Simulation summary

We ran PBE+D3(BJ) on a 2D form of BiSbTe<sub>3</sub> (R3m) (layer count 3) and found that its ⟨d<sub>NN</sub>⟩ is 3.053 Å, its z<sub>max</sub> − z<sub>min</sub> of the atomic positions is 27.63 Å and its mean layer spacing is 10.09 Å.
When the (001) surface of Nb (Im-3m) (11.6 Å film) is calculated with PBE, the ⟨d<sub>NN</sub>⟩ is 2.802 Å, the film thickness measured between the outermost atomic centers is 9.547 Å and the separation of the closest pair of atoms is 2.751 Å.
When the (100) surface of tetragonal WSi2 (I4/mmm) (6.5 Å film) is calculated with PBE, the ⟨d<sub>NN</sub>⟩ is 2.555 Å, the film thickness measured between the outermost atomic centers is 4.791 Å and the separation of the closest pair of atoms is 2.544 Å.
When the (10-10) surface of L11 PtCu (R-3m) (5.5 Å film) is calculated with PBE, the ⟨d<sub>NN</sub>⟩ is 2.591 Å, the film thickness measured between the outermost atomic centers is 4.588 Å and the separation of the closest pair of atoms is 2.550 Å.
We ran PBEsol on the (11-20) surface of alpha-LiAlO<sub>2</sub> (R-3m) (8.4 Å thick film) and found that its ⟨d<sub>NN</sub>⟩ is 1.879 Å, its film thickness measured between the outermost atomic centers is 7.039 Å and its separation of the closest pair of atoms is 1.767 Å.
When the (11-20) surface of WC-type NbN (P-6m2) (7.4 Å thick film) is calculated with PBE, the ⟨d<sub>NN</sub>⟩ is 2.148 Å, the film thickness measured between the outermost atomic centers is 5.730 Å and the separation of the closest pair of atoms is 2.057 Å.
We ran PBE on the (010) surface of CoFe (Amm2) (4.0 Å thick film) and found that its ⟨d<sub>NN</sub>⟩ is 2.374 Å, its film thickness measured between the outermost atomic centers is 2.160 Å and its separation of the closest pair of atoms is 2.326 Å.
When the (010) surface of orthorhombic MgSiN2 (Pna21) (12.9 Å film) is calculated with r2SCAN, the ⟨d<sub>NN</sub>⟩ is 1.795 Å, the film thickness measured between the outermost atomic centers is 11.65 Å and the separation of the closest pair of atoms is 1.634 Å.
We ran PBE on the (001) surface of GeO<sub>2</sub> (C2/m) (6.4 Å thick film) and found that its ⟨d<sub>NN</sub>⟩ is 1.826 Å, its film thickness measured between the outermost atomic centers is 5.005 Å and its separation of the closest pair of atoms is 1.748 Å.
We ran PBE on the (001) surface of TiNbO<sub>4</sub> (P2<sub>1</sub>/c) (10.2 Å thick film) and found that its ⟨d<sub>NN</sub>⟩ is 1.913 Å, its film thickness measured between the outermost atomic centers is 9.102 Å and its separation of the closest pair of atoms is 1.830 Å.
We ran PBE on a (100) slab of TiO<sub>2</sub> (t ≈ 9 Å, outermost O atoms replaced with Te) and found that its ⟨d<sub>NN</sub>⟩ is 2.048 Å, its z<sub>max</sub> − z<sub>min</sub> of the atomic positions is 10.98 Å and its nearest-neighbour distance from a substitution site to the rest of the slab is 2.763 Å.
We ran PBEsol on a sheet of Al7GaTe4Se4 and found that its ⟨d<sub>NN</sub>⟩ is 2.539 Å, its z<sub>max</sub> − z<sub>min</sub> of the atomic positions is 5.072 Å, its unit cell dimension a is 7.786 Å, its avg. distance from Ga to its 4 NNs is 2.605 Å and its avg. distance from Al to its 4 NNs is 2.553 Å.
When the (001) surface of W<sub>2</sub>MoSi<sub>6</sub> (C222) (6.6 Å thick film) is calculated with PBEsol, the ⟨d<sub>NN</sub>⟩ is 2.516 Å, the film thickness measured between the outermost atomic centers is 4.523 Å and the separation of the closest pair of atoms is 2.442 Å.
We ran PBEsol on the (110) surface of GeSiO4 (I41md) (6.5 Å film) and found that its ⟨d<sub>NN</sub>⟩ is 1.764 Å, its film thickness measured between the outermost atomic centers is 6.186 Å and its separation of the closest pair of atoms is 1.703 Å.
When a 2D form of WMo<sub>2</sub>S<sub>3</sub>Se<sub>3</sub> (Cm) (layer count 2) is calculated with r2SCAN+D3(BJ), the ⟨d<sub>NN</sub>⟩ is 2.438 Å, the z<sub>max</sub> − z<sub>min</sub> of the atomic positions is 9.816 Å and the mean layer spacing is 6.415 Å.
When the (010) surface of Na<sub>2</sub>Bi<sub>2</sub>S<sub>3</sub>Te (Cm) (6.3 Å thick film) is calculated with PBE, the ⟨d<sub>NN</sub>⟩ is 2.666 Å, the film thickness measured between the outermost atomic centers is 4.620 Å and the separation of the closest pair of atoms is 2.450 Å.
When the (110) surface of HfFeSe (F-43m) (10.1 Å thick film) is calculated with PBEsol (remark: doubtful), the ⟨d<sub>NN</sub>⟩ is 2.413 Å, the film thickness measured between the outermost atomic centers is 8.167 Å and the separation of the closest pair of atoms is 2.353 Å.
When the (110) surface of CuSn<sub>4</sub> (Ccce) (8.5 Å thick film) is calculated with PBE, the ⟨d<sub>NN</sub>⟩ is 2.702 Å, the film thickness measured between the outermost atomic centers is 7.253 Å and the separation of the closest pair of atoms is 2.676 Å.
When the (010) surface of CrTaO<sub>4</sub> (Cmmm) (9.8 Å thick film) is calculated with PBEsol, the ⟨d<sub>NN</sub>⟩ is 1.937 Å, the film thickness measured between the outermost atomic centers is 9.059 Å and the separation of the closest pair of atoms is 1.893 Å.
When the (110) surface of ordered PbTe<sub>0.5</sub>S<sub>0.5</sub> (P4/mmm) (6.3 Å thick film) is calculated with PBEsol, the ⟨d<sub>NN</sub>⟩ is 2.829 Å, the film thickness measured between the outermost atomic centers is 3.595 Å and the separation of the closest pair of atoms is 2.636 Å.
When the (111) surface of alpha′-Ag<sub>3</sub>In (4.8 Å thick film) is calculated with PBEsol, the ⟨d<sub>NN</sub>⟩ is 2.917 Å, the film thickness measured between the outermost atomic centers is 2.685 Å and the separation of the closest pair of atoms is 2.914 Å.
When the (10-10) surface of TaN (P6<sub>3</sub>/mmc) (5.1 Å thick film) is calculated with PBEsol, the ⟨d<sub>NN</sub>⟩ is 2.107 Å, the film thickness measured between the outermost atomic centers is 3.640 Å and the separation of the closest pair of atoms is 2.094 Å.
We ran PBE on the (10-11) surface of rhombohedral Bi (R-3m) (11.3 Å film) and found that its ⟨d<sub>NN</sub>⟩ is 3.126 Å, its film thickness measured between the outermost atomic centers is 9.434 Å and its separation of the closest pair of atoms is 3.124 Å.
When the (001) surface of RuCoGeSi (P2<sub>1</sub>) (9.4 Å thick film) is calculated with PBEsol, the ⟨d<sub>NN</sub>⟩ is 2.339 Å, the film thickness measured between the outermost atomic centers is 8.539 Å and the separation of the closest pair of atoms is 2.259 Å.